Simulation summary

monoclinic HfO2 (P21/c), N on O's site next to Y on Hf's site, charge -1, spin 1/2, on the O site with 4 Hf at a mean 2.20 Å, about C1 symmetry, nucleus: Y with 6 O at 2.14 to 2.32 Å and 1 N at 2.45 Å, part of the defect, 2.45 Å from the atom with the most spin by DD-PBE0 on HSE06 geometries (remark: this charge is never the stable one; the isotropic part lacks core polarization) -> isotropic HFCC of ⁸⁹Y -16.5 MHz, ⁸⁹Y uniaxial hyperfine constant (A∥ − a_iso)/2 -6.03 MHz
short-circuited CoSi₂(111)/Al₀.₆₇Sc₀.₃₃N(0001)/CoSi₂(111) capacitor with a wurtzite film and Si-terminated electrodes, 8 cation planes thick, ordered alloy with zigzag chains of the rarer cation, fluorite-type CoSi2 strained to fit the film, abrupt single-domain model, polarized from bottom to top, with one N vacancy in the outermost layer at the top interface, one per 83 Å², neutral cell by PBEsol with a finer k-mesh on r2SCAN+rVV10 geometries (remark: not checked against measurements; an electrode reconstructed) -> ΔE_vac (ref. N₂, 0 K, uncorrected) 3.33 eV
4H-carborundum, defect pair of B incorporated on the C sublattice and a Si-site vacancy, C_h–Si_k site pair, total magnetization 1 μ_B (q = -2) and 0 μ_B (q = -3) by DD-r2SCAN (remark: the same atoms are lower as another defect; such values missed their lab check) -> emission linewidth at 0 K for hole capture by the -3 charge state 0.35 eV
α-gallium sesquioxide (R-3c, No. 167), W incorporated on the Ga sublattice, charge state +3, free-carrier scattering neglected, directionally averaged by HSE06 (partly with r2SCAN force constants) + T-matrix and Boltzmann transport (remark: the same calculation in r2SCAN missed its lab check on dopants that give free carriers; the defect's scattering is probably a little low) -> number density of defects degrading the 300 K lattice thermal conductivity by 10% 3e+19 cm^-3, number density of defects degrading the 300 K lattice thermal conductivity by 50% 5.5e+20 cm^-3
heavily vanadium-doped SiGe (F-43m, 1.5×10²¹ dopant atoms/cm³ on 6.25% of the silicon sites), ordered alloy, periodically repeated neutral dopants, lattice constants fixed at the undoped r2SCAN values, no SOC by HSE06 on r2SCAN geometries (remark: not checked against measurements; unreliable, as the coarse k-mesh may polarize the carriers falsely; its carriers are neither clearly free nor bound) -> magnetic moment per impurity atom 3 μB, site-projected magnetic moment of V 2.41 μB, magnetization on the sites adjacent to V 0.00 μB
α-cristobalite SiO₂ (101) with 4.9 Q3 silanols/nm², after 2.5 HF/nm² was added, one impact of a neutral 50 eV Ar atom, at the instant of maximum force on the projectile, normal incidence onto a 0 K slab, aimed 0.1 Å from the highest Si, flight line 0.65 Å from F (0.4 Å above the top) and 0.10 Å from Si (1.1 Å below the top) by RPBE on r2SCAN geometries (remark: not checked against measurements; one trajectory, not a mean) -> system potential energy measured from that of the unperturbed target and the free projectile 15.31 eV
underdense amorphous InGaZnO₄ of density 5.53 g/cm³, O atom (bonded to 1 Ga and 3 Zn; 3.49 Å from the defect) at interstitial H (charge +1; as a hydroxyl; nearest metals Zn at 2.4 Å, Ga at 2.7 Å, Zn at 2.8 Å, Ga at 2.8 Å and Zn at 2.9 Å) by r2SCAN meta-GGA (remark: such values missed their lab check; a learned potential made the glass) -> ¹⁷O NMR quadrupolar coupling parameter C_Q 2.90 MHz, η_Q 0.74
antiferrodistortive strontium titanium trioxide, Os incorporated on the Ti sublattice, charge -1, spin 1/2, about C4h symmetry, nucleus: O with 2 Ti at 1.92 to 1.99 Å and 2 Sr at 2.66 to 2.71 Å, 4.4 Å from the atom with the most spin, mean of 8 alike by DD-PBE0 on HSE06 geometries (remark: some of the distortion may be the host's own) -> Fermi contact hyperfine coupling a_iso of ¹⁷O -0.29 MHz, anisotropic ¹⁷O hyperfine coupling constant b (A∥ = a + 2b) -0.20 MHz, ¹⁷O quadrupolar coupling constant C_Q -0.99 MHz, N↑ − N↓ in the atom's Voronoi cell 0.000 electrons
C/graphene (one C atom, pristine free-standing sheet), permeation TS by r2SCAN+rVV10 (remark: bonds of the sheet break open; changing places with one of the sheet's atoms may be far easier; changing places with one of the sheet's atoms is probably far easier) -> absolute height relative to the sheet midplane 0.00 angstrom, Bader charge on C -0.73 e, μ_C (PAW sphere) 0.00 μB, shortest distance from the guest C to the sheet's C 1.30 Å, maximum atomic displacement in the sheet 0.98 angstrom, substrate deformation energy 8.47 eV
an extra Co atom in phosphosilicate glass with one P to eight Si, charge +1, Fermi level at mid-gap, mean over cells' lowest sites by r2SCAN+rVV10 on r2SCAN geometries (remark: not checked against measurements; the glass is a bond-switching model) -> E_sol (ref. bulk Co) 1.96 eV, solution energy relative to a free Co atom -2.94 eV
gaseous SiHClBr, name: bromochlorosilyl radical by binary-encounter-Bethe (BEB) theory on G0W0 levels//ωB97X-D3(BJ) (remark: not checked against measurements) -> total cross section for ionization by electron impact at 10 eV 0.111 Å², total cross section for ionization by electron impact at 12 eV 0.487 Å², total cross section for ionization by electron impact at 15 eV 2.14 Å², total cross section for ionization by electron impact at 20 eV 5.08 Å², total cross section for ionization by electron impact at 30 eV 8.72 Å², total cross section for ionization by electron impact at 50 eV 11.1 Å²
cobalt monosilicide (CoSi) (P2₁3, No. 198), interstitial S (Sᵢ) diffusion, P_S₂ = 1 bar, hypothetical dilute solution with compound formation suppressed by PBEsol + harmonic transition-state theory on rescaled r2SCAN geometries and vibrations (remark: not checked against measurements; the small cell strains the interstitial, raising its energy; the small cell strains the saddle, raising its energy) -> log10 permeability in atoms/(m·s) at 100 °C -66.7, log10 permeability in atoms/(m·s) at 400 °C -29.7, log10 permeability in atoms/(m·s) at 800 °C -12.5
SiCl₂N(C(CH₃)(NCH₃))(CH₃)* → Me-amd* + SiCl₂* on the Co/Si-terminated CoSi₂(110) surface, Me-amd: N,N'-dimethylacetamidinate by rev-vdW-DF2 (remark: this method missed its lab check) -> transition-state energy relative to the adsorbed reactant 0.27 eV
amorphous In-Ga-Zn oxide (In:Ga:Zn = 4:2:3), O atom (neighbours Ga at 1.84 Å (which has 4 O), Zn at 1.97 Å (4 O), In at 2.19 Å (5 O); 3.22 Å from the defect) at an O vacancy holding one H (charge 0; as H on metal; the missing O was bonded to 2 In and 2 Zn; nearest metals In at 1.9 Å, Zn at 2.2 Å, In at 2.3 Å, Zn at 2.3 Å and In at 3.3 Å) by HSE06 on r2SCAN geometries (remark: a learned potential made the glass; this form is never the stable one in HSE06) -> s contribution to the local spin moment in the PAW sphere 0.010 electrons, α minus β p-electron population in the atom's PAW sphere 0.070 electrons
ZrB2 (P6/mmm), added W atom, having taken the site of one B, which it pushed off by r2SCAN meta-GGA -> local magnetic moment on W 0 μB, defect relaxation volume 32.7 Å^3, d_min(W-B) 2.01 angstrom
Lu-doped InGaZnO₄ (R3m, 11.1% of Ga sites substituted, 1.4×10²¹ cm⁻³), crystal with separate Ga and Zn layers, neutral dopants in a periodic supercell, undoped r2SCAN lattice parameters, without SOC by TASK on r2SCAN geometries (remark: the same calculation in HSE06 missed its lab check) -> calculated energy gap change due to doping, between the band edges of host character 0.108 eV
pristine Re(0001), C atom (in C3H9Si; bonded to 3 H and Si; one of 2 alike) of the adsorbed product of the step SiMe3(NMe2) → SiMe3* + NMe2*, surface coverage 0.95 nm⁻² by r2SCAN ΔSCF on r2SCAN+rVV10 geometries (remark: its lab check passed, but had no case like this; the product may have lower forms) -> C 1s BE (vs. E_F, one-point calibration to experiment) 283.72 eV
amorphous In-Zn-O with In:Zn = 1:5, Zn atom (bonded to 4 O; 2.46 Å from the defect) at interstitial H (charge +1; as a hydroxyl; nearest metals Zn at 2.4 Å, Zn at 2.4 Å, Zn at 2.5 Å, In at 2.7 Å and Zn at 2.7 Å) by r2SCAN meta-GGA (remark: such values missed their lab check; a learned potential made the glass) -> nuclear quadrupole coupling constant C_Q of ⁶⁷Zn -13.3 MHz, η_Q 0.35
lone Mn ad-atom directly on MgO(100), with no layer in between by r2SCAN+rVV10 (remark: this method missed its lab check on barriers) -> E_d (hopping, easiest direction) 0.529 eV
O interstitial in amorphous Ga-Zn-O (Ga:Zn = 1:2), at a site where it rests at charge 0 as a peroxide ion, with O bonded to Ga at 1.97 Å, Zn at 2.29 Å, and O bonded to Zn at 2.05 Å, Ga at 2.11 Å, Zn at 2.21 Å by DD-PBE0 (remark: a learned potential made the glass; not checked against measurements, and a related check on crystals missed; a single hole may be bound too weakly; one site in one model) -> transition level ε(-/0) measured down from the CBM 1.00 eV, transition level ε(2-/-) measured down from the CBM 2.29 eV, transition level ε(-/0) measured from the VBM 3.01 eV, transition level ε(2-/-) measured from the VBM 1.72 eV
NH2 adsorbed on amorphous Si3N4 with 4.3 F and 4.3 NH per nm², coverage 0.86 per nm², intact by HSE06-D3//r2SCAN+rVV10 (remark: not checked against measurements; one small patch, and a learned potential made the glass; the surface is metastable, as it has a lower form; a bond of the surface opens) -> binding energy to the surface (negative if bound) -1.50 eV
interstitial H atom near the interface of a HfSiO₄ layer on Si(001), 0.1 Å into the amorphous HfSiO4 from interface 2, the lower (001) face of Si against HfSiO4, bonded to 2 Si at charge +1, bonded to 1 Si at charge -1 by HSE06 hybrid DFT (remark: one site in one model; a metastable level; this method missed its lab check) -> thermodynamic transition level ε(0/-1) relative to the valence band maximum of amorphous HfSiO₄ 4.03 eV, E_C − E_t (0/-1, a-HfSiO₄) 1.87 eV
RhSi (Pnma), Cu migration by the vacancy mechanism, on Rh's site, paired with a vacancy of Rh, axes b < a < c, rich limits set by the pure elements or spontaneous vacancies, ignoring other compounds by optB86b-vdW on r2SCAN geometries (remark: the same calculation in r2SCAN missed its lab check; an upper bound; diffusion in real samples may be far faster) -> activation energy of diffusion with equilibrium vacancies, Rh-rich 5.19 eV, activation energy of diffusion with equilibrium vacancies, Si-rich 3.63 eV
oxygen interstitial (O_i) in the vicinity of the SiO₂–4H-SiC(1-100) interface, 5.5 Å into 4H-SiC from interface 2, bonded to 1 C + 1 Si at charge 0 and to 4 Si at charge -2 by HISS (remark: one site in one model; one charge is only metastable; the same calculation in HSE06 missed its lab check) -> 0/-1 CTL referenced to the 4H-SiC VBM 3.99 eV